MgPd4Zn2Ga in P4/mmm by MACE-MPA-0 (machine-learned potential) → elastic modulus C44 65.97 GPa, ν_H 0.362, longitudinal wave velocity of the polycrystalline aggregate 4.145 km/s, aggregate shear-wave velocity V_S 1.927 km/s, Debye temperature from elastic constants 262.3 K
VTa4NbC6 in P-3m1 by PET-OMAD-S (machine-learned potential) → elastic modulus C44 205.3 GPa, ν_H 0.270, longitudinal wave velocity of the polycrystalline aggregate 6.451 km/s, aggregate shear-wave velocity V_S 3.624 km/s, Debye temperature from elastic constants 546.5 K
SrYPt2Ga2 in P-3m1 by MACE-MPA-0 (machine-learned potential) → elastic modulus C44 27.02 GPa, ν_H 0.325, longitudinal wave velocity of the polycrystalline aggregate 3.479 km/s, aggregate shear-wave velocity V_S 1.771 km/s, Debye temperature from elastic constants 209.1 K
Au2SnSb in R-3m by MACE-MPA-0 (machine-learned potential) → elastic modulus C44 28.51 GPa, ν_H 0.421, longitudinal wave velocity of the polycrystalline aggregate 2.677 km/s, aggregate shear-wave velocity V_S 0.987 km/s, Debye temperature from elastic constants 115.7 K
KNa2P in Fm-3m by GGA-PBEsol → elastic modulus C44 17.15 GPa, ν_H 0.250, longitudinal wave velocity of the polycrystalline aggregate 4.655 km/s, aggregate shear-wave velocity V_S 2.687 km/s, Debye temperature from elastic constants 312.5 K
MgCd5S3Se3 in P3m1 by PET-MAD-S 1.6+D3(BJ) (machine-learned potential) → elastic modulus C44 13.35 GPa, ν_H 0.372, longitudinal wave velocity of the polycrystalline aggregate 3.986 km/s, aggregate shear-wave velocity V_S 1.798 km/s, Debye temperature from elastic constants 203.3 K
HgPdAu6 in I4/mmm by PET-MAD-S 1.6 (machine-learned potential) → elastic modulus C44 26.17 GPa, ν_H 0.420
ScZrZnCd in I4/mmm by PET-MAD-S 1.6 (machine-learned potential) → elastic modulus C44 56.59 GPa, ν_H 0.350, longitudinal wave velocity of the polycrystalline aggregate 4.286 km/s, aggregate shear-wave velocity V_S 2.056 km/s, Debye temperature from elastic constants 252.7 K
AgCuCdSiS4 in I-4 by PET-MAD-S 1.6+D3(BJ) (machine-learned potential) → elastic modulus C44 28.56 GPa, ν_H 0.369, longitudinal wave velocity of the polycrystalline aggregate 4.658 km/s, aggregate shear-wave velocity V_S 2.121 km/s, Debye temperature from elastic constants 261.2 K
ScTaC2 in R-3m by PET-OMat-S (machine-learned potential) → elastic modulus C44 173.4 GPa, ν_H 0.202, longitudinal wave velocity of the polycrystalline aggregate 7.228 km/s, aggregate shear-wave velocity V_S 4.419 km/s, Debye temperature from elastic constants 638.4 K
AgPdGa in P-6m2 by PET-OMat-S (machine-learned potential) → elastic modulus C44 35.46 GPa, ν_H 0.357, longitudinal wave velocity of the polycrystalline aggregate 4.036 km/s, aggregate shear-wave velocity V_S 1.903 km/s, Debye temperature from elastic constants 250.8 K
CuPt-ordered In2AsSb by PET-OMAD-S (machine-learned potential) → elastic modulus C44 19.54 GPa, ν_H 0.290, empirical Vickers hardness estimate 3.311 GPa, longitudinal wave velocity of the polycrystalline aggregate 3.626 km/s, aggregate shear-wave velocity V_S 1.972 km/s, Debye temperature from elastic constants 207.6 K
CaAl2As2 in R-3m by SevenNet-0 (machine-learned potential) → elastic modulus C44 22.16 GPa, ν_H 0.291, longitudinal wave velocity of the polycrystalline aggregate 5.013 km/s, aggregate shear-wave velocity V_S 2.723 km/s, Debye temperature from elastic constants 314.7 K
CaPdGaGe in R3m by PET-MAD-S 1.6 (machine-learned potential) → elastic modulus C44 26.40 GPa, ν_H 0.340, longitudinal wave velocity of the polycrystalline aggregate 4.216 km/s, aggregate shear-wave velocity V_S 2.077 km/s, Debye temperature from elastic constants 252.7 K
Rb2HgSe in Fm-3m by GGA-PBEsol → elastic modulus C44 13.35 GPa, ν_H 0.265, longitudinal wave velocity of the polycrystalline aggregate 2.379 km/s, aggregate shear-wave velocity V_S 1.346 km/s, Debye temperature from elastic constants 138.0 K
Mg2AsPS6 in R3 by MACE-MPA-0+D3(BJ) (machine-learned potential) → elastic modulus C44 6.98 GPa, ν_H 0.256
InGeTe3 in P-31m by rVV10 → elastic modulus C44 8.18 GPa, ν_H 0.290
CuHg2BSe4 in I-4 by MACE-MPA-0 (machine-learned potential) → elastic modulus C44 27.09 GPa, ν_H 0.354, longitudinal wave velocity of the polycrystalline aggregate 3.398 km/s, aggregate shear-wave velocity V_S 1.615 km/s, Debye temperature from elastic constants 189.1 K
Ru3AgCu2 in P4/mmm by PET-OMAD-S (machine-learned potential) → elastic modulus C44 88.04 GPa, ν_H 0.386, longitudinal wave velocity of the polycrystalline aggregate 5.019 km/s, aggregate shear-wave velocity V_S 2.160 km/s, Debye temperature from elastic constants 306.1 K
KNaAg2Se2 in P-3m1 by GGA-PBEsol → elastic modulus C44 13.54 GPa, ν_H 0.296, longitudinal wave velocity of the polycrystalline aggregate 3.305 km/s, aggregate shear-wave velocity V_S 1.780 km/s, Debye temperature from elastic constants 205.0 K
BaAs in P-6m2 by LDA → elastic modulus C44 18.55 GPa, ν_H 0.304, longitudinal wave velocity of the polycrystalline aggregate 3.454 km/s, aggregate shear-wave velocity V_S 1.833 km/s, Debye temperature from elastic constants 188.1 K
BeZn3S4 in P-43m by GGA-PBEsol → elastic modulus C44 54.19 GPa, ν_H 0.291, longitudinal wave velocity of the polycrystalline aggregate 5.937 km/s, aggregate shear-wave velocity V_S 3.221 km/s, Debye temperature from elastic constants 409.4 K
YNb2Ge2 in I4/mmm by PET-OMat-S (machine-learned potential) → elastic modulus C44 77.47 GPa, ν_H 0.358
MoAgPt in I4mm by PET-OMAD-S (machine-learned potential) → elastic modulus C44 97.01 GPa, ν_H 0.313, longitudinal wave velocity of the polycrystalline aggregate 4.671 km/s, aggregate shear-wave velocity V_S 2.437 km/s, Debye temperature from elastic constants 325.8 K